InGaZnO4 in P2/m, Li on Zn's site next to Li on Zn's site, Ga and Zn ordered in rows, charge -1, spin 1/2, about Cs symmetry, nucleus: Zn with 4 O at 1.96 to 2.03 Å, 4.11 Å from the atom with the most spin, mean of 2 alike by HSE06 => quadrupole coupling eQVzz/h of ⁶⁷Zn -7.64 MHz, field-gradient asymmetry η 0.63, net spin on the atom (in its Voronoi cell) 0.001 electrons, net d spin on the atom (in its PAW sphere) 0.001 electrons